Simulation summary

[r²SCAN+rVV10] amorphous HfO2 with 6.7 OH groups/nm², surface O atom (bonded to 2 H and Hf; donating an H bond to O; 1.2 Å below the adsorbate-free surface's top heavy atom) beside reacted Si(nPr)Cl3 (split into C3H7Cl2Si (on O) and Cl (on Hf)), surface coverage 0.84 nm⁻² (remark: one small patch, and a learned potential made the glass; other products may be lower): shortest O–H bond = 0.96 Å, d_max(O–H) = 1.03 Å, internuclear distance of the oxygen-hafnium bond = 2.17 Å, H···O distance of the donated hydrogen bond = 1.50 Å